Calculated properties

transition-state theory on HSE06-D3(BJ)//r²SCAN+rVV10 with a CCSD(T) cluster correction run on otherwise H-passivated Si(110) surface, reaction BCl3(g) → BCl2* + Cl* (dissociative adsorption) at two bonded surface atoms (bare Si and bare Si), A = 1.25 nm² per surface cell (remark: r2SCAN+rVV10 missed its lab check on barriers; a barrierless path may exist) finished: log10 of the rate constant of crossing the barrier in s⁻¹ (from the adsorbed state, 800 °C) = 11.7, log10 of the rate constant of crossing the barrier in s⁻¹ (from the adsorbed state, 1000 °C) = 11.7
LAK on r²SCAN geometries run on InGaZnO₄ (amorphous), In atom (bonded to 5 O and 1 H; to 6 O without the defect; 2.07 Å from the defect) at an O vacancy holding two H (charge +2; as one H on metal and a hydroxyl; the missing O was bonded to 2 In, 1 Ga and 1 Zn; nearest metals Ga at 2.0 Å, In at 2.2 Å, Zn at 2.5 Å, In at 2.5 Å and Zn at 3.2 Å) (remark: such values missed their lab check, which had only other elements; a learned potential made the glass) finished: quadrupole coupling C_Q of ¹¹⁵In = 151 MHz
scalar-relativistic r²SCAN run on pair of neutral B and Au atoms in vacuum, in the lowest electronic state located finished: highest occupied orbital energy (0.5 Å apart) = -4.89 eV, highest occupied orbital energy (0.6 Å apart) = -4.88 eV, highest occupied orbital energy (0.7 Å apart) = -3.73 eV, highest occupied orbital energy (0.8 Å apart) = -4.69 eV, highest occupied orbital energy (0.9 Å apart) = -4.73 eV, highest occupied orbital energy (1 Å apart) = -4.84 eV
r²SCAN+rVV10 on rescaled rev-vdW-DF2 geometries run on As substituting for one Si atom in the top layer of Si/Ti-terminated Ti₅Si₃(0001) (remark: the same calculation in rev-vdW-DF2 missed its lab check on pure metals; the slab may have a lower magnetic state) finished: substitution energy (As taken from gaseous AsH3 minus 3/2 H2, Si returned to solid Si) = -2.05 eV, segregation energy (from the like site 5.1 Å deep, negative if this site is favored) = -0.86 eV
r²SCAN+rVV10 run on a-Al₂O₃ (7.2 OH/nm²), surface O atom (bonded to H and Al, and to Si of the adsorbate; 0.1 Å below the adsorbate-free surface's top heavy atom) beside intact adsorbed SiCl4, areal coverage of 0.90 per square nanometer (remark: one small patch, and a learned potential made the glass; the surface is metastable, as it has a lower form; a bond of the surface opens) finished: bond length O-H = 0.98 Å, bond length O-Al = 1.89 Å, bond length O-Si (to the adsorbate) = 1.73 Å
LAK ΔSCF on r²SCAN geometries run on monoclinic HfO2(010) between Pt(111) electrodes, Hf atom (bonded to 4 O at 1.97 to 2.12 Å and 2 Pt at 2.67 to 3.29 Å; 2.7 Å into the monoclinic HfO2(010) from the electrode's outer plane) in a stack (remark: atoms' shifts narrowly missed their lab check; one small model of the interface; the shift's zero is unsure by a few tenths of an eV; the frozen core made Hf's shifts 21% too large in test molecules) finished: core-level Hf 4f binding-energy shift (relative to the mean line 3 to 5.5 Å from the metal in the monoclinic HfO2(010)) = -0.33 eV
r²SCAN with HSE06 band edges run on zinc-blende ZnSe [F-43m], interstitial Cl, with the pure elements as reservoirs (remark: a lower state may be missing; not checked against measurements) finished: formation energy with Fermi level in mid gap = 1.76 eV, most stable charge with Fermi level in mid gap = 1 e
PBEsol (partly with r²SCAN force constants) + T-matrix and Boltzmann transport run on wurtzite AlN, oxygen in an interstitial position, net charge +1, 1 unpaired e⁻, 1E20 defects/cc, free-carrier scattering omitted (remark: the same calculation in r2SCAN missed its lab check on dopants that give free carriers; the defect's scattering is probably a little low; leaves out scattering by the defect's spin or reorientation) finished: mean phonon-defect scattering rate (2 THz) = 0.58 ns⁻¹, mean phonon-defect scattering rate (3 THz) = 4.2 ns⁻¹, mean phonon-defect scattering rate (4 THz) = 29 ns⁻¹, mean phonon-defect scattering rate (6 THz) = 160 ns⁻¹, mean phonon-defect scattering rate (8 THz) = 120 ns⁻¹, mean phonon-defect scattering rate (12 THz) = 58 ns⁻¹
r²SCAN-D4/SMD//B3LYP-D4 with no outer waters and a literature proton hydration energy run on the aqueous equilibrium [ZrCl(OH)3(H2O)2] ⇌ [ZrCl(OH)4(H2O)]⁻ + H⁺ (remark: the same calculation in ωB97M-V/SMD missed its lab check; the method's mean absolute error on like measurements is 4.0 log units) finished: pKa at 25 °C = 7.9
r²SCAN+rVV10//rev-vdW-DF2 run on the reaction HCOOH* + F* → HCOO* + HF* on Ir(211) (remark: not checked against measurements) finished: reaction energy (each species adsorbed separately) = -0.31 eV
HSE06-D3//r²SCAN+rVV10 run on H₂Se adsorbed on the clean anatase TiO₂(101) surface, adsorbed without dissociation, 0.86/nm² (remark: not checked against measurements) finished: adsorption energy (negative if bound) = -0.80 eV
ωB97M(2)//PBE0-D3(BJ) run on gas-phase reaction TiFCl3 → TiCl3 + F finished: bond dissociation enthalpy at 298 K = 530.8 kJ/mol
DD-PBE0 on HSE06 geometries run on zinc-blende SiGe [F-43m], vacancy of Si, an ordered alloy, charge -1, spin 3/2, about Td symmetry, nucleus: Si with 4 Ge at 2.40 to 2.42 Å, 2.42 Å from the atom with the most spin, mean of 12 alike (remark: the isotropic part lacks core polarization) finished: isotropic ²⁹Si hyperfine coupling a = -7.11 MHz, axial ²⁹Si hyperfine coupling b (A∥ = a + 2b) = -1.87 MHz
r²SCAN+rVV10//rev-vdW-DF2 run on an adlayer of atomic P on Mo(110), 1.12 nm² cell (remark: at best metastable in rev-vdW-DF2) finished: mean formation energy per adsorbate (16.9 per nm², against PH3(g) and H2(g)) = -1.06 eV
RPBE run on Pt at the coincidence interface of Mo(001) with TiN(001), one solute atom per 0.79 nm², matched at 8:9 surface cells, rotated by 45°, TiN strained by -0.7% and -0.7% (remark: the same calculation in r2SCAN missed its lab check; an idealized interface, with no sites tried inside the TiN) finished: Rice-Wang change in the work of separation per solute atom (negative if embrittling) (solute on the TiN fracture surface) = 3.70 eV
HSE06 on r²SCAN geometries run on a-InGaZnO (In:Ga:Zn = 5:1:3), Zn atom (bonded to 5 O; 3.55 Å from the defect) at an O vacancy holding one H (charge -1; as H on metal; the missing O was bonded to 3 In and 1 Zn; nearest metals In at 1.9 Å, Zn at 2.3 Å, In at 2.3 Å, In at 2.5 Å and In at 3.7 Å) (remark: such values missed their lab check; a learned potential made the glass; it may ionize in a larger cell; metals trap two of the electrons, and in HSE06 such forms are almost never as stable as charge +1) finished: quadrupole coupling C_Q of ⁶⁷Zn = 12.3 MHz